Computed values

Mn₃N (manganese nitride) in #139 by r2SCAN meta-GGA => density 6.13 g/cm3, energy above the lowest-energy combination of other phases 49 meV per atom, cohesive energy per atom 3.95 eV per atom, DOS at the Fermi level 0.39 per eV per atom
Ba₃N₂O₁₂Si₆ in #148 by r2SCAN meta-GGA => density 4.21 g/cm3, energy above the lowest-energy combination of other phases 50 meV per atom, cohesive energy per atom 6.27 eV per atom
SrTa2O6 in Pbcn by r2SCAN meta-GGA => density 7.49 g/cm3, energy above the lowest-energy combination of other phases 41 meV per atom, cohesive energy per atom 7.12 eV per atom
ScNiAs in Pnma by r2SCAN meta-GGA => density 6.52 g/cm3, energy above the lowest-energy combination of other phases -28 meV per atom, cohesive energy per atom 4.94 eV per atom, DOS at the Fermi level 0.05 per eV per atom
HfFe₂Si₂ (hafnium iron silicide) in #139 by r2SCAN meta-GGA => density 8.22 g/cm3, DOS at the Fermi level 0.25 per eV per atom
ErPd₃Si₂ (erbium palladium silicide) in #74 by r2SCAN meta-GGA => density 9.19 g/cm3, energy above the lowest-energy combination of other phases 100 meV per atom, DOS at the Fermi level 0.46 per eV per atom
kyawthuite (BiO₄Sb) in #15 by r2SCAN meta-GGA => density 8.31 g/cm3, energy above the lowest-energy combination of other phases -73 meV per atom, cohesive energy per atom 4.21 eV per atom
AgC₁₂Hf₁₆S₈ in #166 by r2SCAN meta-GGA => density 9.58 g/cm3, energy above the lowest-energy combination of other phases 67 meV per atom, cohesive energy per atom 7.16 eV per atom, DOS at the Fermi level 0.14 per eV per atom
Sb₄Te in #166 by r²SCAN+D4 => density 6.55 g/cm3, DOS at the Fermi level 0.33 per eV per atom
C₃In₂S₆Zr₆ in #148 by r2SCAN meta-GGA => density 5.11 g/cm3, energy above the lowest-energy combination of other phases 65 meV per atom, cohesive energy per atom 5.97 eV per atom, DOS at the Fermi level 0.18 per eV per atom
Ga3Ti8N6 in P-6m2 by r2SCAN meta-GGA => density 5.68 g/cm3, energy above the lowest-energy combination of other phases 9 meV per atom, cohesive energy per atom 5.94 eV per atom, DOS at the Fermi level 0.26 per eV per atom
MoAlGe (molybdenum aluminum germanide) in #43 by r2SCAN meta-GGA => density 7.25 g/cm3, energy above the lowest-energy combination of other phases 9 meV per atom, cohesive energy per atom 4.62 eV per atom, DOS at the Fermi level 0.58 per eV per atom